Computed values

compound; symmetry; method; remark; result; experimental value
monoclinic Mg7Si8O22(O2); C2/m, monoclinic; r²SCAN; -; "maximum phonon frequency 1180 cm^-1; ωLO,max at Γ 1180 cm^-1; average phonon frequency 502 cm^-1; Debye temperature ΘD based on the mean phonon frequency ⟨ω⟩ 963 K; largest gap in the phonon spectrum 82 cm^-1; energy of zero-point lattice vibrations 93.3 meV/atom"; -
tetragonal Ba3Cu2O4F2; I4/mmm, tetragonal; r²SCAN; may be too low, without LO-TO splitting; maximum phonon frequency 507 cm^-1; -
trigonal Ag2FeAlO4 (silver iron aluminum oxide); P-3m1, trigonal; r2SCAN+U; -; "maximum phonon frequency 782 cm^-1; average phonon frequency 345 cm^-1; Debye temperature ΘD based on the mean phonon frequency ⟨ω⟩ 661 K; largest gap in the phonon spectrum 0 cm^-1; energy of zero-point lattice vibrations 64.1 meV/atom; specific heat capacity at constant volume cV (T = 298 K) 0.426 J g⁻¹ K⁻¹"; -
Ca2(CN2)F2; P-3m1; r²SCAN; -; "maximum phonon frequency 2217 cm^-1; ωLO,max at Γ 2217 cm^-1; average phonon frequency 426 cm^-1; Debye temperature ΘD based on the mean phonon frequency ⟨ω⟩ 817 K; largest gap in the phonon spectrum 724 cm^-1; energy of zero-point lattice vibrations 79.2 meV/atom"; -
cubic Sr4Al6O12S; I-43m, cubic; r²SCAN; -; "maximum phonon frequency 943 cm^-1; average phonon frequency 403 cm^-1; Debye temperature ΘD based on the mean phonon frequency ⟨ω⟩ 774 K; largest gap in the phonon spectrum 95 cm^-1; energy of zero-point lattice vibrations 75.0 meV/atom; specific heat capacity at constant volume cV (T = 298 K) 0.559 J g⁻¹ K⁻¹"; -
Cu3Sn; Cmcm; r²SCAN; -; "maximum phonon frequency 219 cm^-1; average phonon frequency 132 cm^-1; Debye temperature ΘD based on the mean phonon frequency ⟨ω⟩ 254 K; largest gap in the phonon spectrum 0 cm^-1; energy of zero-point lattice vibrations 24.6 meV/atom; specific heat capacity at constant volume cV (T = 298 K) 0.311 J g⁻¹ K⁻¹"; -
berndtite (SnS2); P-3m1, trigonal; r2SCAN+rVV10; -; "maximum phonon frequency 362 cm^-1; ωLO,max at Γ 359 cm^-1; average phonon frequency 213 cm^-1; Debye temperature ΘD based on the mean phonon frequency ⟨ω⟩ 408 K; largest gap in the phonon spectrum 12 cm^-1; energy of zero-point lattice vibrations 39.6 meV/atom"; -
tetragonal Sr4BiAsO; I4mm, tetragonal; r2SCAN+rVV10; -; "maximum phonon frequency 413 cm^-1; ωLO,max at Γ 356 cm^-1; average phonon frequency 137 cm^-1; Debye temperature ΘD based on the mean phonon frequency ⟨ω⟩ 263 K; largest gap in the phonon spectrum 37 cm^-1; energy of zero-point lattice vibrations 25.5 meV/atom"; -
monoclinic PSe; P21/c, monoclinic; r2SCAN+rVV10; -; "maximum phonon frequency 447 cm^-1; average phonon frequency 216 cm^-1; Debye temperature ΘD based on the mean phonon frequency ⟨ω⟩ 414 K; largest gap in the phonon spectrum 54 cm^-1; energy of zero-point lattice vibrations 40.1 meV/atom; specific heat capacity at constant volume cV (T = 298 K) 0.404 J g⁻¹ K⁻¹"; -
ZnFeRhO4; Imma; r2SCAN+U; -; "maximum phonon frequency 655 cm^-1; average phonon frequency 366 cm^-1; Debye temperature ΘD based on the mean phonon frequency ⟨ω⟩ 702 K; largest gap in the phonon spectrum 0 cm^-1; energy of zero-point lattice vibrations 68.1 meV/atom; specific heat capacity at constant volume cV (T = 298 K) 0.459 J g⁻¹ K⁻¹"; -
Y2AgF7; R-3m; r²SCAN; -; "maximum phonon frequency 575 cm^-1; ωLO,max at Γ 575 cm^-1; average phonon frequency 234 cm^-1; Debye temperature ΘD based on the mean phonon frequency ⟨ω⟩ 449 K; largest gap in the phonon spectrum 18 cm^-1; energy of zero-point lattice vibrations 43.6 meV/atom"; -
cubic La-V-Al compound LaV2Al20; Fd-3m, cubic; r²SCAN; -; "maximum phonon frequency 431 cm^-1; average phonon frequency 238 cm^-1; Debye temperature ΘD based on the mean phonon frequency ⟨ω⟩ 456 K; largest gap in the phonon spectrum 14 cm^-1; energy of zero-point lattice vibrations 44.2 meV/atom; specific heat capacity at constant volume cV (T = 298 K) 0.652 J g⁻¹ K⁻¹"; Debye temperature 510 K (calorimetric, approximate value, specific heat)
tetragonal Ca2MgNpN4 (calcium magnesium neptunium nitride); I4/mmm, tetragonal; r²SCAN; -; "maximum phonon frequency 722 cm^-1; ωLO,max at Γ 722 cm^-1; average phonon frequency 323 cm^-1; Debye temperature ΘD based on the mean phonon frequency ⟨ω⟩ 620 K; largest gap in the phonon spectrum 0 cm^-1; energy of zero-point lattice vibrations 60.1 meV/atom"; -
Li-natrolite (Li2Al2Si3O10·2H2O); -; r²SCAN; -; "maximum phonon frequency 3737 cm^-1; average phonon frequency 695 cm^-1; Debye temperature ΘD based on the mean phonon frequency ⟨ω⟩ 1332 K; largest gap in the phonon spectrum 1836 cm^-1; energy of zero-point lattice vibrations 129.2 meV/atom; specific heat capacity at constant volume cV (T = 298 K) 0.987 J g⁻¹ K⁻¹"; -
cubic Ca8N4S; F-43m, cubic; r²SCAN; -; "maximum phonon frequency 489 cm^-1; average phonon frequency 246 cm^-1; Debye temperature ΘD based on the mean phonon frequency ⟨ω⟩ 471 K; largest gap in the phonon spectrum 0 cm^-1; energy of zero-point lattice vibrations 45.7 meV/atom; specific heat capacity at constant volume cV (T = 298 K) 0.696 J g⁻¹ K⁻¹"; -
marokite-type Mn3O4; -; r2SCAN+U; -; "maximum phonon frequency 675 cm^-1; ωLO,max at Γ 668 cm^-1; average phonon frequency 339 cm^-1; Debye temperature ΘD based on the mean phonon frequency ⟨ω⟩ 650 K; largest gap in the phonon spectrum 0 cm^-1; energy of zero-point lattice vibrations 63.0 meV/atom"; -
orthorhombic BaMgSnSb2 (barium magnesium tin antimonide); Cmc21, orthorhombic; r2SCAN+rVV10; -; "maximum phonon frequency 253 cm^-1; average phonon frequency 110 cm^-1; Debye temperature ΘD based on the mean phonon frequency ⟨ω⟩ 212 K; largest gap in the phonon spectrum 74 cm^-1; energy of zero-point lattice vibrations 20.5 meV/atom; specific heat capacity at constant volume cV (T = 298 K) 0.231 J g⁻¹ K⁻¹"; -
monoclinic SrTiRuO6 (strontium titanium ruthenium oxide); P2, monoclinic; r²SCAN; "has imaginary modes; may be too low, without LO-TO splitting"; maximum phonon frequency 733 cm^-1; -
rhombohedral MnSnF6 (manganese tin fluoride); R-3, rhombohedral; r2SCAN+U; -; "maximum phonon frequency 630 cm^-1; ωLO,max at Γ 630 cm^-1; average phonon frequency 272 cm^-1; Debye temperature ΘD based on the mean phonon frequency ⟨ω⟩ 522 K; largest gap in the phonon spectrum 117 cm^-1; energy of zero-point lattice vibrations 50.6 meV/atom"; -
InCrF4; C2/m; r2SCAN+U+rVV10; -; "maximum phonon frequency 635 cm^-1; ωLO,max at Γ 626 cm^-1; average phonon frequency 273 cm^-1; Debye temperature ΘD based on the mean phonon frequency ⟨ω⟩ 523 K; largest gap in the phonon spectrum 8 cm^-1; energy of zero-point lattice vibrations 50.7 meV/atom"; -
cubic AuIn5S8 (gold indium sulfide); F-43m, cubic; r²SCAN; may be too low, without LO-TO splitting; maximum phonon frequency 367 cm^-1; -
Y2PdO4; Pbca; r²SCAN; -; "maximum phonon frequency 628 cm^-1; ωLO,max at Γ 628 cm^-1; average phonon frequency 322 cm^-1; Debye temperature ΘD based on the mean phonon frequency ⟨ω⟩ 619 K; largest gap in the phonon spectrum 0 cm^-1; energy of zero-point lattice vibrations 60.0 meV/atom"; -
triclinic Sr2MnN3 (strontium manganese nitride); P-1, triclinic; r²SCAN; -; "maximum phonon frequency 838 cm^-1; average phonon frequency 326 cm^-1; Debye temperature ΘD based on the mean phonon frequency ⟨ω⟩ 626 K; largest gap in the phonon spectrum 76 cm^-1; energy of zero-point lattice vibrations 60.7 meV/atom; specific heat capacity at constant volume cV (T = 298 K) 0.435 J g⁻¹ K⁻¹"; -
orthorhombic VS2 (vanadium sulfide); Fmm2, orthorhombic; r2SCAN+rVV10; "has imaginary modes; may be too low, without LO-TO splitting"; maximum phonon frequency 447 cm^-1; -